## Ga2O3 (space group C2/m), β-gallia-type structure, axes b < c < a, β = 104°, in shear on (001) along [010], other stresses relaxed
r2SCAN results
interatomic distance of the most elongated Ga-O neighbor pair at 0% applied shear strain: 2.078 angstrom
interatomic distance of the most elongated Ga-O neighbor pair at 1.4% applied shear strain: 2.095 angstrom
interatomic distance of the most elongated Ga-O neighbor pair at 3.5% applied shear strain: 2.126 angstrom
interatomic distance of the most elongated Ga-O neighbor pair at 7% applied shear strain: 2.193 angstrom
interatomic distance of the most elongated Ga-O neighbor pair at 8.8% applied shear strain: 2.244 angstrom
interatomic distance of the most elongated Ga-O neighbor pair at 9.4% applied shear strain: 2.273 angstrom